Computed values

r2SCAN run on La3Pd2Al4 (C2/m, No. 12) finished: maximum ρλ over the transport axes = 52.0 ×10⁻¹⁶ Ω m²
r2SCAN run on Li8TaO6 (P-1) finished: EFG Vzz (Ta) = -10.3 ×10²¹ V/m², electric field gradient asymmetry η at the tantalum nucleus = 0.41, magnitude of the Ta quadrupole coupling constant = 788 MHz, highest NQR transition frequency for Ta = 166 MHz
r2SCAN run on KAg(NO3)2 (P21/c, No. 14) finished: average partial charge on potassium by Bader partitioning = 0.91 e, average partial charge on silver by Bader partitioning = 0.78 e, average partial charge on nitrogen by Bader partitioning = 0.89 e, average partial charge on oxygen by Bader partitioning = -0.58 e
r2SCAN run on Sc3Zn2Ga (P-3m1, No. 164) (remark: metallic, and in good metals electrons carry most of the heat) finished: electronic thermal conductivity from the Wiedemann–Franz law at 300 K = 27 W/(m K), K/G = 1.67, vl = 5.48 km/s, shear-wave speed cs = 3.16 km/s, average elastic wave velocity vm = 3.51 km/s, characteristic Debye temperature Θ = 395 K, minimal lattice thermal conductivity (k_min) = 0.94 W/(m K)